Calculated properties

transfer of the N(CH₃)₂ ligand from adsorbed Mo(N(CH₃)₂) to the Mo(111) surface, giving Mo* and N(CH₃)₂* by harmonic transition-state theory on RPBE//rev-vdW-DF2 => log10 kf(200 °C) in s⁻¹ -0.5, log10 kf(300 °C) in s⁻¹ 1.9, log10 kf(400 °C) in s⁻¹ 3.5, log10(k_rev/s⁻¹) at 300 °C, per site at unit coverages 5.5
reaction Ru(cymene)* + O* → Ru* + cyclo[C(CH(CH3)2)CHCHC(CH3)(O)CHCH]* on Ru(10-11), cymene: p-cymene by harmonic transition-state theory on rev-vdW-DF2 (remark: this method missed its lab check on barriers; the saddle is only one stage's, and another may be higher; DFT didn't follow the whole path) => log10 of the forward rate coefficient in s⁻¹ per surface site at 200 °C, for unit coverages of the reactants -13.3, log10 of the forward rate coefficient in s⁻¹ per surface site at 300 °C, for unit coverages of the reactants -9.0, log10 of the forward rate coefficient in s⁻¹ per surface site at 400 °C, for unit coverages of the reactants -5.9, log10(k_rev/s⁻¹) at 300 °C, per site at unit coverages -0.9